Computed values

WPb<sub>2</sub>O<sub>5</sub> (space group C2/c) | r2SCAN | cell volume per atom 14.7 Å³ per atom
NaNH<sub>2</sub> (space group Ama2) | r2SCAN+rVV10 | E<sub>form</sub> -0.42 eV per atom [expt.: NaNH2 (Fddd): formation enthalpy -123.8 kJ/mol, or -0.3208 eV/atom (298.15 K)]
Au<sub>3</sub>LiS<sub>2</sub> (space group Cccm) | r2SCAN+rVV10 | magnetic moment per atom 0.00 μB per atom
Zn<sub>4</sub>NaP<sub>3</sub> (space group P4/mmm) | r2SCAN+rVV10 | cell volume per atom 18.7 Å³ per atom
PdSr<sub>2</sub>Ba<sub>2</sub>O<sub>5</sub> (space group Immm) | r2SCAN | calculated density 6.01 g/cc | atomization energy per atom 5.05 eV per atom
Cu4GeS4 (space group P21/c) | HSE06 | calculated energy gap 1.53 eV
beta-CrHgO<sub>4</sub> | an optimally tuned hybrid (PBE-based) | short-range HFX fraction α<sub>SR</sub> (tuned) 15.9 % | Wannier spread Ω of the orbital used for tuning 1.04 Å²
BeCuSr<sub>2</sub>Si<sub>2</sub> (space group P-6m2) | r2SCAN | calculated density 3.80 g/cc | decomposition energy ΔE<sub>d</sub> (compound minus competing phases) 67 meV atom⁻¹ | N(E<sub>F</sub>) 0.25 per eV per atom
KAgC<sub>2</sub>N<sub>2</sub> (space group P-31c) | HSE06 | optical dielectric constant 2.24 | lowest Γ-point optical vibrational wavenumber 23 cm⁻¹ | highest zone-centre phonon wavenumber with the longitudinal-optical (LO) correction 2249 cm⁻¹
YBC (space group Cmcm) | r2SCAN+rVV10 | calculated density 4.79 g/cc | decomposition energy ΔE<sub>d</sub> (compound minus competing phases) 52 meV atom⁻¹ | atomization energy per atom 6.69 eV per atom | N(E<sub>F</sub>) 0.18 per eV per atom
ZrOSe (space group P213) | r2SCAN | clamped-ion permittivity ε<sub>∞</sub> computed with the r2SCAN functional 8.27
CaTi2Al20 (space group Fd-3m) | r2SCAN | E<sub>form</sub> -0.20 eV per atom